DFT results

compound & case & functional & remark & result \\
\hline
amorphous SiO2 with 4.1×10¹⁴ OH/cm² & reaction O-H* + MoOF4 → O-MoOF3* + HF, 1.45 nm² supercell, gas pressure 10 Pa & transition-state theory on r2SCAN+rVV10 & not checked against measurements; one patch of a glass that a learned potential made; the slab has a lower form & Arrhenius activation energy for desorption of the gaseous product at 250 °C 0.24 eV; log10 of the pre-exponential of the product desorption step in s⁻¹ at 250 °C 15.3; log10 of the first-order rate constant for desorption of the gaseous product in s⁻¹ at 250 °C 12.9 \\
amorphous Si3N4 surface with 4.3 NH2 nm⁻² and 4.3 NH nm⁻² & reaction Ru(PhEt)(Et-chd) → Ru(PhEt)* + Et-chd (Ru(PhEt)(Et-chd) = (1-ethyl-1,4-cyclohexadiene)(ethylbenzene)ruthenium), 1.16 nm² supercell, gas pressure 10 Pa & transition-state theory on r2SCAN+rVV10 & not checked against measurements; its edge-sharing tetrahedra may be unusually reactive; one patch of a glass that a learned potential made; the slab has a lower form & Arrhenius activation energy for desorption of the gaseous product at 250 °C 0.46 eV; log10 of the pre-exponential of the product desorption step in s⁻¹ at 250 °C 16.3; log10 of the first-order rate constant for desorption of the gaseous product in s⁻¹ at 250 °C 11.9 \\
amorphous Ta2O5 with 4.7×10¹⁴ OH/cm² & reaction AcOH* → AcOH at a full inhibitor layer of acetic acid (bound by AcOH + OH* → C2H3O2* + H2O; 3.9 per nm²), 1.27 nm² periodic slab model & transition-state theory on HSE06-D3(BJ)//r2SCAN+rVV10 & r2SCAN+rVV10 missed its lab check on layers' densities and losses; one patch of a glass that a learned potential made; the slab has a lower form; with estimated vibrations & Arrhenius activation energy for desorption of the gaseous product at 250 °C 0.42 eV; log10 of the first-order rate constant for desorption of the gaseous product in s⁻¹ at 250 °C 12.2 \\
bare copper(111) & reaction [C4H9O3P]H* + Hf(NEtMe)4 → [C4H9O3P]Hf(NEtMe)3* + HNEtMe (Hf(NEtMe)4 = tetrakis(ethylmethylamido)hafnium) at a full inhibitor layer of butylphosphonic acid (bound by BuPO3H2 → PC4H10O3* + ½ H2; 5.4 per nm²), less one molecule per cell,, 1.48 nm² supercell, gas pressure 10 Pa & transition-state theory on r2SCAN+rVV10 & not checked against measurements; a chelated product may be lower; a product has no bond to the surface, and might desorb; the reference layer relaxed to a lower form; the separated products may be too high; with estimated vibrations & Arrhenius activation energy for desorption of the gaseous product at 250 °C 0.91 eV; log10 of the pre-exponential of the product desorption step in s⁻¹ at 250 °C 15.0; log10 of the first-order rate constant for desorption of the gaseous product in s⁻¹ at 250 °C 6.2 \\
pristine TiN(100) & reaction [CH3O]* + Hf(NMe2)4 → NMe2* + [CH3O]Hf(NMe2)3 (Hf(NMe2)4 = tetrakis(dimethylamido)hafnium) at a full inhibitor layer of trimethoxy(propyl)silane (bound by Si(nPr)(OMe)3 → SiC5H13O2* + CH3O*; 1.7 per nm²), 1.78 nm² supercell, gas pressure 10 Pa & transition-state theory on optB88-vdW//r2SCAN+rVV10 & not checked against measurements; other bonds change too; the separated products may be too high; with estimated vibrations & Arrhenius activation energy for desorption of the gaseous product at 250 °C 1.32 eV; log10 of the first-order rate constant for desorption of the gaseous product in s⁻¹ at 250 °C 9.9 \\
amorphous Al2O3 with 7.2 OH per nm² & reaction [C2H5O]* + Hf(NMe2)4 → NMe2* + [C2H5O]Hf(NMe2)3 (Hf(NMe2)4 = tetrakis(dimethylamido)hafnium) at a full inhibitor layer of ethanol (bound by EtOH + OH* → C2H5O* + H2O; 5.4 per nm²), 1.11 nm² cell, gas at 10 Pa & transition-state theory on optB88-vdW//r2SCAN+rVV10 & not checked against measurements; in the adsorbed product the ligand only bridges to the surface; one patch of a glass that a learned potential made; the separated products may be too high; the slab has a lower form; with estimated vibrations & Arrhenius activation energy for desorption of the gaseous product at 250 °C 1.03 eV; log10 of the first-order rate constant for desorption of the gaseous product in s⁻¹ at 250 °C 11.5 \\
amorphous TiO2 with 4.1×10¹⁴ OH/cm² & reaction O-H* + MoO2Br2 → O-MoO2Br* + HBr, 1.46 nm² supercell, gas pressure 10 Pa & transition-state theory on optB88-vdW//r2SCAN+rVV10 & not checked against measurements; one patch of a glass that a learned potential made & Arrhenius activation energy for desorption of the gaseous product at 250 °C 0.41 eV; log10 of the first-order rate constant for desorption of the gaseous product in s⁻¹ at 250 °C 11.2 \\
native oxide of Co metal (wurtzite CoO(0001) model, 5.7 bridging OH groups per nm²) & reaction Ru(tmm)(CO)3 → C7H5O3Ru* + H* (by C-H scission, and then H2O leaves to the gas; Ru(tmm)(CO)3 = tricarbonyl(trimethylenemethane)ruthenium) at a full inhibitor layer of acetylacetone (enol) (bound by Hacac + OH* → C5H7O2* + H2O; 2.8 per nm²), less one molecule per cell,, 1.40 nm² supercell, gas pressure 10 Pa & transition-state theory on r2SCAN+rVV10 & not checked against measurements; other bonds change too; with estimated vibrations & Arrhenius activation energy for desorption of the gaseous product at 250 °C 0.82 eV; log10 of the pre-exponential of the product desorption step in s⁻¹ at 250 °C 16.8; log10 of the first-order rate constant for desorption of the gaseous product in s⁻¹ at 250 °C 8.9 \\
hydroxylated monoclinic ZrO2 (-111) surface with a bridging OH density of 4.5 nm⁻² & reaction O-H* + RuCpEt(CO)2 → O-RuEt(CO)2* + CpH (RuCpEt(CO)2 = dicarbonyl(cyclopentadienyl)(ethyl)ruthenium), 1.33 nm² supercell, gas pressure 10 Pa & transition-state theory on rev-vdW-DF2//r2SCAN+rVV10 & not checked against measurements & Arrhenius activation energy for desorption of the gaseous product at 250 °C 0.69 eV; log10 of the first-order rate constant for desorption of the gaseous product in s⁻¹ at 250 °C 10.9 \\
bare ruthenium(0001) & reaction C6H9* + H2O → hexyne + OH* at a full inhibitor layer of 3-hexyne (bound by hexyne → C6H9* + ½ H2; 3.2 per nm²), 1.57 nm² supercell, gas pressure 10 Pa & transition-state theory on r2SCAN+rVV10 & this method missed its lab check on layers' densities and losses & Arrhenius activation energy for desorption of the gaseous product at 250 °C 2.74 eV; log10 of the pre-exponential of the product desorption step in s⁻¹ at 250 °C 19.9; log10 of the first-order rate constant for desorption of the gaseous product in s⁻¹ at 250 °C -6.5 \\
bare cobalt(0001) & reaction C4H9S* + H2O → BuSH + OH* at a full inhibitor layer of butanethiol (bound by BuSH → C4H9S* + ½ H2; 6.1 per nm²), 1.47 nm² supercell, gas pressure 10 Pa & transition-state theory on r2SCAN+rVV10 & this method missed its lab check on layers' densities and losses & Arrhenius activation energy for desorption of the gaseous product at 250 °C 0.87 eV; log10 of the pre-exponential of the product desorption step in s⁻¹ at 250 °C 18.6; log10 of the first-order rate constant for desorption of the gaseous product in s⁻¹ at 250 °C 10.3 \\
amorphous MoO3 with 4.1 OH per nm² (a model of molybdenum's native oxide) & reaction O-H* + Hf(NMe2)4 → O-Hf(NMe2)3* + HNMe2 (Hf(NMe2)4 = tetrakis(dimethylamido)hafnium) at a full inhibitor layer of (dimethylamino)trimethylsilane (bound by SiMe3(NMe2) + H* → SiC3H9* + C2H7N; 2.7 per nm²), 1.46 nm² cell, gas at 10 Pa & transition-state theory on HSE06-D3(BJ)//r2SCAN+rVV10 & not checked against measurements; a surface atom is drawn up, over an unknown barrier; its electronic state is in doubt; may be too low, as electrons probably enter the slab's coarsely sampled conduction band; one patch of a glass that a learned potential made; with estimated vibrations & Arrhenius activation energy for desorption of the gaseous product at 250 °C 0.60 eV; log10 of the first-order rate constant for desorption of the gaseous product in s⁻¹ at 250 °C 13.0 \\
amorphous HfO2 with 6.7×10¹⁴ OH/cm² & reaction O-H* + GeH4 → O-GeH3* + H2, 1.19 nm² supercell, gas pressure 10 Pa & transition-state theory on optB88-vdW//r2SCAN+rVV10 & not checked against measurements; one patch of a glass that a learned potential made & Arrhenius activation energy for desorption of the gaseous product at 250 °C 0.01 eV; log10 of the first-order rate constant for desorption of the gaseous product in s⁻¹ at 250 °C 12.7 \\
Cu2O(100) with 5.6 bridging OH per nm² (a model of copper's native oxide) & reaction O-H* + Si(nPr)(OMe)3 → O-Si(nPr)(OMe)2* + MeOH (Si(nPr)(OMe)3 = trimethoxy(propyl)silane), 1.43 nm² cell, gas at 10 Pa & transition-state theory on rev-vdW-DF2//r2SCAN+rVV10 & not checked against measurements & Arrhenius activation energy for desorption of the gaseous product at 250 °C 0.41 eV; log10 of the first-order rate constant for desorption of the gaseous product in s⁻¹ at 250 °C 12.5 \\
bare molybdenum(110) & reaction C4H4N* + H2 → pyrrole + H* at a full inhibitor layer of pyrrole (bound by pyrrole → C4H4N* + ½ H2; 4.6 per nm²), 1.54 nm² supercell, gas pressure 10 Pa & transition-state theory on r2SCAN+rVV10 & this method missed its lab check on layers' densities and losses & Arrhenius activation energy for desorption of the gaseous product at 250 °C 0.53 eV; log10 of the pre-exponential of the product desorption step in s⁻¹ at 250 °C 15.6; log10 of the first-order rate constant for desorption of the gaseous product in s⁻¹ at 250 °C 10.5 \\